Computed values

When NiAs (P63/mmc) is measured, a = 3.61, c = 5.03 Å (NiAs type, composition may deviate from nominal) and the density is 7.8 g/cm³ (niccolite, specific gravity). Calculations on nickeline (NiAs) (P63/mmc) with PBEsol yield a lattice constant a of 3.601 Å, a lattice constant c of 4.946 Å, a density of 7.989 g/cm³, a mean distance to the nearest neighbour of 2.419 Å, a shortest distance from Ni to its first shell of neighbours of 2.419 Å and a longest distance from Ni to its first shell of neighbours of 2.473 Å.

Calculations on NiTlOF<sub>3</sub> (P2<sub>1</sub>) with PBE+U yield a calculated gap between filled and empty bands at the mesh's k-points, which can be wider than the band gap (0 if under 0.1 eV) of 0.37 eV.